Calculated properties

r2SCAN meta-GGA run on PtAlO₂ (space group R-3m) finished: bulk modulus K = 239 GPa
r2SCAN meta-GGA run on Y₄Mo₄O₁₁ (space group Pbam) finished: bulk modulus K = 183 GPa
r2SCAN+rVV10 run on PbTi4(PO4)6 (space group R-3) finished: bulk modulus K = 67 GPa
r2SCAN+rVV10 run on cubic HgTe (space group F-43m) finished: bulk modulus K = 43 GPa [measured: bulk modulus 43 GPa (zincblende)]
r2SCAN meta-GGA run on MgTi₁₁B₂₄ (space group R-3m) finished: bulk modulus K = 251 GPa
r2SCAN meta-GGA run on YAl₇N₈ (space group Cm) finished: bulk modulus K = 188 GPa
r2SCAN meta-GGA run on Dy₂Co₂In (space group Cmmm) finished: bulk modulus K = 76 GPa
r2SCAN meta-GGA run on willemite (Zn₂SiO₄) finished: bulk modulus K = 138 GPa
r2SCAN meta-GGA run on Ni₃RuSi₂ (space group Pmc2₁) finished: bulk modulus K = 234 GPa
r2SCAN meta-GGA run on MgInGaS4 (space group P4122) finished: bulk modulus K = 80 GPa
r2SCAN+rVV10 run on Hf₃Al₃C₅ (space group P6₃/mmc) finished: bulk modulus K = 216 GPa
r2SCAN meta-GGA run on NiV₁₁O₁₈ (space group P1) finished: bulk modulus K = 227 GPa